Calculated properties

Calculations on hexagonal Ti₂Sn in P6₃/mmc (ε_biax = -2.4% in the (101̄0) plane) with PBEsol+DMFT yield a largest lasting moment of a d shell in the paramagnet of 0.190 μB, a largest instantaneous moment of a d shell of 1.690 μB and a mass enhancement of the quasiparticles of 1.246.

With PBEsol+DMFT, we obtain for hexagonal MnCo₃ in P6₃/mmc (ε_biax = -2% in the (0001) plane) a largest lasting moment of a d shell in the paramagnet of 1.026 μB, a largest instantaneous moment of a d shell of 2.273 μB and a mass enhancement of the quasiparticles of 1.808.

With PBEsol+DMFT, we obtain for tetragonal Ba₂CoAuN in P4/mmm a largest lasting moment of a d shell in the paramagnet of 1.146 μB, a largest instantaneous moment of a d shell of 1.825 μB and a mass enhancement of the quasiparticles of 3.001.

With PBEsol+DMFT, we obtain for cubic Hf₂Mn₆B in Fm3̄m a largest lasting moment of a d shell in the paramagnet of 1.985 μB, a largest instantaneous moment of a d shell of 2.698 μB and a mass enhancement of the quasiparticles of 3.797.

With PBEsol+DMFT, we obtain for trigonal Co₇Ni₂Cu in P3m1 a largest lasting moment of a d shell in the paramagnet of 0.818 μB, a largest instantaneous moment of a d shell of 1.627 μB and a mass enhancement of the quasiparticles of 2.207.

Calculations on C11b niobium disilicide (strained +6.75% in shear between [100] and [001]) with PBEsol+DMFT yield a largest lasting moment of a d shell in the paramagnet of 0.056 μB, a largest instantaneous moment of a d shell of 1.720 μB and a mass enhancement of the quasiparticles of 1.067.

Calculations on tetragonal Fe₇Sn in I4/mmm with PBEsol+DMFT yield a largest lasting moment of a d shell in the paramagnet of 2.422 μB and a largest instantaneous moment of a d shell of 2.664 μB.

Calculations on Ti5Pd2 in I4/mmm with PBEsol+DMFT yield a largest lasting moment of a d shell in the paramagnet of 0.267 μB, a largest instantaneous moment of a d shell of 1.688 μB and a mass enhancement of the quasiparticles of 1.233.

Calculations on Mg2TiPb in P4/mmm with PBEsol+DMFT yield a largest lasting moment of a d shell in the paramagnet of 0.856 μB, a largest instantaneous moment of a d shell of 1.947 μB and a mass enhancement of the quasiparticles of 1.771.

Calculations on Fe4ZnGa3 in R-3m (-2.4% uniaxial strain along [1-100]) with PBEsol+DMFT yield a largest lasting moment of a d shell in the paramagnet of 1.038 μB, a largest instantaneous moment of a d shell of 1.930 μB and a mass enhancement of the quasiparticles of 2.198.

With PBEsol+DMFT, we obtain for orthorhombic CrPt₂ in Cmcm a largest lasting moment of a d shell in the paramagnet of 3.456 μB and a largest instantaneous moment of a d shell of 3.712 μB.

Calculations on ZrW2MoC4 in C2/m with PBEsol+DMFT yield a largest lasting moment of a d shell in the paramagnet of 0.158 μB, a largest instantaneous moment of a d shell of 1.737 μB and a mass enhancement of the quasiparticles of 1.052.

With PBEsol+DMFT, we obtain for orthorhombic LaTiO3 in Pnma (-0.8% uniaxial strain along [001]) a largest lasting moment of a d shell in the paramagnet of 0.431 μB, a largest instantaneous moment of a d shell of 1.350 μB and a mass enhancement of the quasiparticles of 1.813.

With PBEsol+DMFT, we obtain for rhombohedral MnAgCu₂ in R3̄m (5 GPa) a largest lasting moment of a d shell in the paramagnet of 3.628 μB and a largest instantaneous moment of a d shell of 3.738 μB.

Calculations on VSi in P213 with PBEsol+DMFT yield a largest lasting moment of a d shell in the paramagnet of 0.145 μB, a largest instantaneous moment of a d shell of 1.869 μB and a mass enhancement of the quasiparticles of 1.245.

Calculations on hexagonal Mo₂In₂C in P6₃/mmc with PBEsol+DMFT yield a largest lasting moment of a d shell in the paramagnet of 0.089 μB, a largest instantaneous moment of a d shell of 1.752 μB and a mass enhancement of the quasiparticles of 1.097.

Calculations on tetragonal Fe₆In₂N in P4/mmm with PBEsol+DMFT yield a largest lasting moment of a d shell in the paramagnet of 2.037 μB and a largest instantaneous moment of a d shell of 2.445 μB.

Calculations on BaCuMnS3 in P21/m with PBEsol+DMFT yield a largest lasting moment of a d shell in the paramagnet of 3.819 μB and a largest instantaneous moment of a d shell of 3.952 μB.

With PBEsol+DMFT, we obtain for AlCrRh4Ga2 in P4/mmm a largest lasting moment of a d shell in the paramagnet of 3.504 μB and a largest instantaneous moment of a d shell of 3.726 μB.

With PBEsol+DMFT, we obtain for monoclinic CoPt₃Mn₄ in C2/m (remark: not the ground state) a largest lasting moment of a d shell in the paramagnet of 3.800 μB and a largest instantaneous moment of a d shell of 3.915 μB.

With PBEsol+DMFT, we obtain for tetragonal TiCo₄Ge₃ in I4/mmm (9 GPa) a largest lasting moment of a d shell in the paramagnet of 0.322 μB, a largest instantaneous moment of a d shell of 1.577 μB and a mass enhancement of the quasiparticles of 1.554.

With PBEsol+DMFT, we obtain for trigonal Ca₃NbFe₂S₉ in P3̄m1 (lattice fixed to that of Sr₃NbFe₂S₉) a largest lasting moment of a d shell in the paramagnet of 2.694 μB and a largest instantaneous moment of a d shell of 2.926 μB.

Calculations on Nb2MoS2Se4 in P3m1 with PBEsol+DMFT yield a largest lasting moment of a d shell in the paramagnet of 0.255 μB, a largest instantaneous moment of a d shell of 1.753 μB and a mass enhancement of the quasiparticles of 1.165.

Calculations on hexagonal Cd₂WMoN₄ in P6̄m2 with PBEsol+DMFT yield a largest lasting moment of a d shell in the paramagnet of 0.044 μB, a largest instantaneous moment of a d shell of 1.667 μB and a mass enhancement of the quasiparticles of 1.024.